Calculated properties

According to r²SCAN+rVV10, the reaction C7H5O2* + H* → PhCOOH at a full inhibitor layer of benzoic acid (bound by PhCOOH + OH* → C7H5O2* + H2O; 5.0 per nm²) on amorphous HfO₂ surface bearing 6.7 OH groups per nm² (supercell area of 1.19 nm²) (remark: one patch of a glass that a learned potential made) has a q_B(reacting H, TS) from Bader charge analysis of 0.67 e.
According to r²SCAN+rVV10, the reaction N-H* + HfCl4 → N-HfCl3* + HCl at a full inhibitor layer of pinacolborane (bound by HBpin + H* → BC6H12O2* + H2; 1.7 per nm²) on amorphous Si₃N₄ surface with 4.3 NH₂ nm⁻² and 4.3 NH nm⁻² (supercell area of 1.16 nm²) (remark: an unconfirmed saddle; one patch of a glass that a learned potential made; the slab has a lower form) has a q_B(reacting H, TS) from Bader charge analysis of 0.42 e, a q_B(reacting Hf, TS) from Bader charge analysis of 2.47 e and a q_B(reacting Cl, TS) from Bader charge analysis of -0.56 e.